First-principles data

Au1 Ge2 Ru1 (100) (space group Pmn2_1, #31), 7.3 Å thick layer | PW91 (remark: doubtful: it includes the strain energy of another functional's geometry) | surface energy γ 1.1 J/m²
3C-SiC (space group F-43m), Al substituting for Si, 1 in 16 | DFT-PBE (remark: doubtful: it includes the strain energy of another functional's geometry) | substitutional energy 1.6 eV
InGa3Se4 (space group P3m1), Bi substituting for Se (site 4 of 4), 1 in 16 | r²SCAN+D3(BJ) (remark: doubtful) | total magnetic moment per cell 0.334 Bohr magnetons | largest local spin magnetic moment μ_spin 0.031 Bohr magnetons
LaVN2F2 (space group Imma) | DFT-PBE (remark: doubtful) | harmonic mean of the directional hole effective masses 1.353 mₑ
HgTe (space group F-43m), (110) surface, 11.8 Å film | DFT-PBE | ionization energy 4.9 eV; vs expt.: HgTe (F-43m): ionisation energy 5.5 eV (photoelectric threshold)
Co1 F4 Na1 (010) (space group Cmmm, #65), 3.6 Å thick layer | PBEsol+U | net magnetic moment μ 0.7 μ_B/atom
Fe3Sn, (0001) film, about 8 Å thick, with Si for the outermost Sn | DFT-PBEsol | DOS within ~0.2 eV of EF 0.762 states/eV per atom | spin polarization P close to the Fermi level -28.19 % | largest local spin magnetic moment μ_spin 2.454 Bohr magnetons
Ag3 Br1 Cl2 (space group Immm, #71), Mg_Ag (site 1 of 2), 1 of 15 replaced | MACE-MPA-0 (machine-learned potential) | substitutional energy -2.8 eV